Calculated properties

A Ta atom occupying a Sc lattice site (Ta(Sc)) (site 2 of 2) in In3MgSc4 (space group Pmma) (1/16 substitution) was studied in r2SCAN+SOC, where its density of states within about 0.4 eV of the Fermi level equals 0.740 states/eV per atom.

A Li atom occupying an Ag lattice site (Li(Ag)) in AgCu3 (space group R-3m) (x_Li = 25%) was studied in r2SCAN meta-GGA, where its density of states within about 0.4 eV of the Fermi level equals 0.282 states/eV per atom.

V3Mo2Rh (space group P4/mmm) was studied in HSE06 hybrid DFT, where its density of states within about 0.2 eV of the Fermi level equals 0.479 states/eV per atom.

Within DFT-LDA, the AuPd2 (001) surface (space group C2/c) (6.9 Å thick film) is found to have a work function of 5.85 eV.

Zn substituting for Ni (site 3 of 4) in Ni4Cu3Al7 (space group Amm2) (12.5% Zn) was studied in r2SCAN meta-GGA, where its lattice constant a equals 2.958 Å, its lattice constant b equals 4.093 Å, its lattice constant c equals 28.66 Å, its mean distance from the doped site to its 8 nearest neighbours equals 2.570 Å and its change in volume per atom equals 1.688 %.

the Ga2In3P3Sb2 (010) surface (space group Cm) (6.3 Å thick film) was studied in DFT (PBEsol), where its electron affinity equals 4.73 eV.

Within r2SCAN meta-GGA, an Al atom occupying a Zn lattice site (Al(Zn)) in AgSi2SrZn (space group I-4m2) (1/5 substitution) is found to have a density of states within about 0.4 eV of the Fermi level of 0.206 states/eV per atom.

A Hf atom occupying a Ti lattice site (Hf(Ti)) in Si3TiWZr3 (space group P-6c2) (1/4 substitution) was studied in DFT (PBEsol), where its density of states within about 0.4 eV of the Fermi level equals 0.599 states/eV per atom.

N2Sc4Se3 (space group C2/m) was studied in r2SCAN+SOC, where its hole mass (harmonic mean over directions) equals 0.503 m_e.

BaMg2O8P2 (space group P-3) was studied in SevenNet-0 (machine-learned potential), where its shear modulus (Hill average) equals 24.14 GPa, its Young's modulus (Hill average) equals 64.45 GPa, its elastic constant C11 equals 104.0 GPa, its elastic constant C12 equals 50.34 GPa, its elastic constant C13 equals 45.96 GPa and its elastic constant C33 equals 94.31 GPa.

Within DFT (PBEsol), a neutral Sc-site vacancy (V(Sc)) in Au2ScY2 (space group P4/mbm) (relative to the pure elements, supercell of 30 atoms) is found to have a formation energy of 1.31 eV.

Within DFT (PBEsol), the BaGa2GeIn (100) surface (space group C2) (4.8 Å thick film) is found to have a work function of 3.76 eV.

AlGa5P4Sb2 (space group Cm) was studied in r2SCAN meta-GGA, where its formation energy equals -0.35 eV/atom.

A Cd atom occupying a Cu lattice site (Cd(Cu)) in CuF5Hg (space group C2/m) (1/4 substitution) was studied in PET-OMat-S (machine-learned potential), where its substitution energy equals -1.15 eV.

Ag2AlGaTe4 (space group Pc) was studied in HSE06 hybrid DFT (remark: doubtful), where its calculated band gap equals 0.23 eV.

Within HSE06 hybrid DFT, the N5Zr6 (110) surface (space group C2/m) (4.6 Å thick film) is found to have a work function of 3.38 eV.

A neutral Te-on-Ge antisite (Te(Ge)) in Ca2GeSnTe4 (space group P2/m) (relative to the pure elements, supercell of 32 atoms) was studied in HSE06 hybrid DFT (remark: doubtful: it includes the strain energy of another functional's geometry), where its formation energy equals 1.43 eV.

Within r2SCAN meta-GGA, the (100) surface of BaRuIrGe2 (space group I-4m2) (8.5 Å film) is found to have an ionization potential of 3.81 eV.

A Lu atom occupying a Hf lattice site (Lu(Hf)) in HfSTe7Zr3 (space group P3m1) (1/4 substitution) was studied in SOGGA, where its density of states within about 0.4 eV of the Fermi level equals 0.288 states/eV per atom.

As3Ga4InP2 (space group I-4m2) was studied in GW (G₀W₀@PBEsol), where its calculated widest gap near the Fermi level equals 1.250 eV and its calculated gap between filled and empty levels equals 1.250 eV.

Within MACE-MPA-0 (machine-learned potential), Fe substituting for Co in CoPt3 (space group I4/mmm) (1 in 8) is found to have a substitution energy of -0.57 eV.

Within DFT (PBEsol), CuTiZr2 (space group P4/mmm) is found to have a formation energy of -0.08 eV/atom.

Mo2CoNi (space group I4/mmm) was studied in r2SCAN meta-GGA, where its formation energy equals 0.07 eV/atom.

Within HSEsol, Sb substituting for S (site 2 of 4) in Ta2WMoS8 (space group P-6m2) (12.5% Sb) is found to have a density of states within about 0.4 eV of the Fermi level of 0.342 states/eV per atom.

Within HSE06 hybrid DFT, a Ti atom occupying an Y lattice site (Ti(Y)) (site 1 of 3) in I10NiY6 (space group P-1) (1/12 substitution) is found to have a calculated widest gap near the Fermi level of 0.982 eV, a calculated gap between filled and empty levels of 0.982 eV, a net spin moment of the cell of 1 μB and a largest spin moment on one atom of 1.204 μB.

Within r2SCAN meta-GGA, Ca substituting for Zr in ZrTe (space group P-6m2) (1 in 18) is found to have a substitution energy of -0.09 eV.

Within DFT (PBEsol), CeCoLaNNi (space group Imma) is found to have a mean distance from Ce to its 2 nearest neighbours of 2.414 Å.

Within r2SCAN meta-GGA, OS2W (space group Cmme) is found to have a bulk modulus of 35 GPa.

Within DFT-LDA, S substituting for Te (next to 3 Ca, 1 La and 2 Y) in Ca4LaY3Te8 (space group R-3m) (1 in 16) (remark: doubtful: it includes the strain energy of another functional's geometry) is found to have a substitution energy of -1.08 eV.

Within optB88-vdW, MnP-type molybdenum monoarsenide (space group Pnma) is found to have a formation energy of -0.14 eV/atom.

A neutral I-site vacancy (V(I)) in Cl4Cs2I2Nb (space group I4/mmm) (calculated in a cell of 36 atoms) was studied in r2SCAN meta-GGA, where its density of states within about 0.4 eV of the Fermi level equals 0.816 states/eV per atom.

Within DFT (PBEsol), FeLiPtTi (space group F-43m) is found to have a formation energy of -0.33 eV/atom.